At the GGA-PBEsol level, PtCoO2 [R-3m] shows a D(E) averaged from about 0.4 eV below to about 0.4 eV above E_F of 0.256 states/eV per atom.
At the DFT-LDA level, the Sb_Si defect (site 2 of 3) in monoclinic ZrTi3Si3Ge [#6] (ε_biaxial = +2.4%, strain plane (001) in the ordered-cell basis, Sb doping level 8.33%) shows a D(E) averaged from about 0.4 eV below to about 0.4 eV above E_F of 0.474 states/eV per atom.
According to GGA-PBE, rhombohedral HfZr [#166] has a D(E) averaged from about 0.4 eV below to about 0.4 eV above E_F of 1.504 states/eV per atom.
According to GGA-PBE, the O_i^× defect in monoclinic SrZrNi4P4 [#12] (cell size N_atoms = 30) has a D(E) averaged from about 0.4 eV below to about 0.4 eV above E_F of 0.358 states/eV per atom.
At the BLYP level, the V_Ge^× defect in rhombohedral GeSb2Se4 [#166] (cell size N_atoms = 28) shows a D(E) averaged from about 0.4 eV below to about 0.4 eV above E_F of 0.383 states/eV per atom.
According to r2SCAN+SOC, Pd substituting for Pt (site 2 of 3) in Pt3NiAl6 [P3m1] (1 in 9) has a D(E) averaged from about 0.4 eV below to about 0.4 eV above E_F of 0.201 states/eV per atom.
According to rev-vdW-DF2, monoclinic W4As4IBr3 [#6] has a D(E) averaged from about 0.4 eV below to about 0.4 eV above E_F of 0.474 states/eV per atom and an energy relative to the composition-weighted average of WAsI and WAsBr in their Pm forms of 7.645 meV atom⁻¹.
According to GGA-PBEsol, the V_P^× defect (site 2 of 2) in hexagonal Ti2P [#189] (cell size N_atoms = 27) (remark: doubtful) has a D(E) averaged from about 0.4 eV below to about 0.4 eV above E_F of 0.720 states/eV per atom.
According to PW91, the V_Pd^× defect in cubic Li2CdPd [#225] (cell size N_atoms = 32) has a D(E) averaged from about 0.4 eV below to about 0.4 eV above E_F of 0.335 states/eV per atom.
At the GGA-PBE level, the As_O defect (next to 1 Nb and 2 W) in orthorhombic Nb2WMoO8 [#47] (6.25% As-doped) shows a D(E) averaged from about 0.4 eV below to about 0.4 eV above E_F of 0.445 states/eV per atom.
According to GGA-PBE, trigonal PtCu5 [#164] has a D(E) averaged from about 0.4 eV below to about 0.4 eV above E_F of 0.323 states/eV per atom.
According to DFT-LDA, a neutral N interstitial in La2Pt3Pd3 [P-4m2] (32-atom cell) (remark: doubtful: the average over energy may be far from the value at the Fermi level itself, and can even change the other way) has a D(E) averaged from about 0.4 eV below to about 0.4 eV above E_F of 0.329 states/eV per atom.
According to PW91, the Cl_Te defect (site 1 of 2) in hexagonal scandium monotelluride [#194] (25% Cl-doped) has a D(E) averaged from about 0.4 eV below to about 0.4 eV above E_F of 0.846 states/eV per atom.
At the GGA-PBEsol level, the V_As^× defect in trigonal InAl3N3As [#156] (biaxial ε_∥ = +3%, (0001) plane in the ordered lattice's basis, cell size 32 atoms) shows a D(E) averaged from about 0.4 eV below to about 0.4 eV above E_F of 0.134 states/eV per atom.
According to GGA-PBE, the Te_As defect (next to 4 In) in trigonal In2GaAs2Sb [#156] (1 of 8 replaced) has a D(E) averaged from about 0.4 eV below to about 0.4 eV above E_F of 0.135 states/eV per atom.
According to GGA-PBEsol, trigonal TaWMoN3 [#156] has a D(E) averaged from about 0.4 eV below to about 0.4 eV above E_F of 0.466 states/eV per atom.
According to r²SCAN, Cu3Au-type HfRh3 has a D(E) averaged from about 0.4 eV below to about 0.4 eV above E_F of 0.847 states/eV per atom.
At the LDA (VWN) level, hexagonal Y3FeCu [#176] shows a D(E) averaged from about 0.4 eV below to about 0.4 eV above E_F of 1.025 states/eV per atom and a maximum local spin moment of 0.000 μB.
At the r²SCAN level, trigonal palladium silicide [#157] shows a D(E) averaged from about 0.4 eV below to about 0.4 eV above E_F of 0.203 states/eV per atom.
According to RPBE, the V_Sb^× defect in cubic gold diantimonide [#205] (cell size N_atoms = 24) has a D(E) averaged from about 0.4 eV below to about 0.4 eV above E_F of 0.467 states/eV per atom.
According to AM05, a neutral Ge vacancy in β-MoGe2 [I4/mmm] (27-atom cell) has a D(E) averaged from about 0.4 eV below to about 0.4 eV above E_F of 0.437 states/eV per atom.
At the PBE+D4 level, rhombohedral Ga4PAs2Sb [#160] shows a D(E) averaged from about 0.4 eV below to about 0.4 eV above E_F of 0.038 states/eV per atom.
At the GFN1-xTB (tight binding) level, NbW3S3Se4Te [Cm] shows a D(E) averaged from about 0.4 eV below to about 0.4 eV above E_F of 0.432 states/eV per atom.
At the DFT-LDA level, the Hf_Zr defect in cubic Zr3TaC4 [#221] (1 of 12 replaced) shows a D(E) averaged from about 0.4 eV below to about 0.4 eV above E_F of 0.240 states/eV per atom.
According to GGA-PBEsol, NbP [P63/mmc] has a D(E) averaged from about 0.4 eV below to about 0.4 eV above E_F of 0.411 states/eV per atom.
According to DFT-LDA, Br substituting for Te (site 1 of 2) in Zr2SSeTe2 [P3m1] (1 in 8) has a D(E) averaged from about 0.4 eV below to about 0.4 eV above E_F of 0.523 states/eV per atom.
According to GGA-PBEsol, the Zr_Ta defect in trigonal TiTaNb2N4 [#156] (1 of 4 replaced) has a D(E) averaged from about 0.4 eV below to about 0.4 eV above E_F of 0.316 states/eV per atom.
At the GGA-PBEsol level, Te substituting for As (4-fold site) in Zn4ZrP2As2 [P4/mmm] (12.5% Te) shows a D(E) averaged from about 0.4 eV below to about 0.4 eV above E_F of 0.193 states/eV per atom.
According to r²SCAN, tetragonal Co2Ir2C [#123] has a D(E) averaged from about 0.4 eV below to about 0.4 eV above E_F of 0.845 states/eV per atom, a spin polarisation in the vicinity of the Fermi level of -53.28 % and a maximum local spin moment of 1.869 μB.
At the DFT-LDA level, the Zr_Ta defect (site 2 of 2) in orthorhombic Ta3Nb3Sn2 [#25] (8.33% Zr-doped) (remark: doubtful) shows a D(E) averaged from about 0.4 eV below to about 0.4 eV above E_F of 1.005 states/eV per atom.
At the WC level, the Si_Be defect (6-fold site) in cubic Be5Au [#216] (20% Si-doped) shows a D(E) averaged from about 0.4 eV below to about 0.4 eV above E_F of 0.259 states/eV per atom.
At the GGA-PBEsol level, monoclinic Cr2Mo2FeCoB4 [#10] shows a D(E) averaged from about 0.4 eV below to about 0.4 eV above E_F of 0.808 states/eV per atom, a spin polarisation in the vicinity of the Fermi level of -5.30 % and a maximum local spin moment of 1.652 μB.